terbium-doped Hf0.5Zr0.5O2, antipolar orthorhombic phase (Pbca), 6.25% of cation sites doped, 1.56% of oxygen sites vacant as compensation, cell and ions relaxed to zero stress, single Hf15Zr15Tb2O63 SQS cell
functional: r2SCAN+rVV10
effective coordination number of Tb: 6.4
mean bond length of Tb: 2.278 Å
effective coordination number of Hf: 6.8
mean bond length of Hf: 2.133 Å
effective coordination number of Zr: 6.7
mean bond length of Zr: 2.146 Å